First-principles data

Compound	Space group	Case	experiment	Theory	Result
SrLa₂Co₂ThO₈	P4/nbm	-	-	HSE06	maximum magnetic moment on an individual atom 2.47 μB; net magnetization 0.00 T; energy by which FM order is favored over the best competing order -67 meV per magnetic atom
YNiSb₂	P4/nmm	-	-	r2SCAN+U	mass density 7.29 g/cm3; DOS at the Fermi level 0.46 per eV per atom
Pr₅Si₄(213̄1) surface	P6/mmm	-	-	r2SCAN	WF 3.21 eV
Bi₃MnGe₂O₁₁	Pnnn	-	-	r2SCAN	maximum magnetic moment on an individual atom 2.38 μB; net magnetization 0.00 T; energy by which FM order is favored over the best competing order -7 meV per magnetic atom
Ag2HgSnTeS3	Cm	(110) surface	-	r2SCAN+rVV10	surface energy σ 0.41 J/m2
NaBiNiWO₆	Pc	-	-	r2SCANh	calculated energy band gap 3.56 eV
Ba₂HfOsO₆	Fm3̄m	-	-	r2SCAN	mass density 8.95 g/cm3; energy relative to the most stable decomposition products 20 meV per atom; crystal binding energy relative to isolated atoms 6.37 eV atom⁻¹; DOS at the Fermi level 0.21 per eV per atom
SnGeF₄	P2₁2₁2₁	-	-	r2SCAN+rVV10	mass density 4.45 g/cm3; crystal binding energy relative to isolated atoms 4.14 eV atom⁻¹
MgSc₄Al₆O₁₆	C2/m	-	-	HSE06	calculated minimum direct band gap 6.21 eV
Ce2HfO5	C2/c	-	-	r2SCAN	shear modulus of elasticity 68 GPa; tensile modulus 178 GPa
Th₃Au₄Sn₄	I4̄2m	-	-	r2SCAN	V/N 28.7 Å^3/atom
MgAl2O4	Pmma	-	MgAl2O4 (spinel, Fd-3m): formation enthalpy = -2299.9 kJ/mol	r2SCAN	ΔHf -3.22 eV atom⁻¹
Na26ScNb7O32	P1	-	-	r2SCAN	ΔHf -2.34 eV atom⁻¹
NdB₆ (neodymium hexaboride)	Pm3̄m	V_B⁰ center	-	r2SCAN with the RPA's correction	B vacancy formation energy with RPA correction 2.76 eV
Na₅Al₃₂Ge₄	P4̄m2	-	-	r2SCAN+rVV10	V/N 17.8 Å^3/atom
Ta₂₉AsN₅₀(111) surface	Cm	-	-	r2SCAN	surface energy σ 1.73 J/m2
KMo₂O₄F₅	C2	-	-	HSE06+D3	V/N 17.4 Å^3/atom
SrLu₂S₄	Cmcm	-	-	r2SCAN+rVV10	shear modulus of elasticity 40 GPa; tensile modulus 102 GPa
Sc₃BO₆	Pnma	-	-	r2SCANh	ΔHf -3.57 eV atom⁻¹
CaNd₂Os₃Si₉	Fmm2	V_Ca⁰ center, Ca-rich conditions	-	r2SCAN	energy of formation 3.99 eV
Hf6Ru2Pd5Al16	I4/mmm	-	-	r2SCAN	net magnetization 0.00 Bohr magnetons per atom
Hf₆Ti₄Ta₂Pd₁₆C	P4/mmm	non-spin-polarized	-	r2SCAN	ΔHf -0.69 eV atom⁻¹
Pd₇Al₈	Pm3̄m	-	-	r2SCAN	V/N 14.8 Å^3/atom
InAl₂Sb₃	Cmc2₁	-	-	HSE06	calculated minimum direct band gap 1.25 eV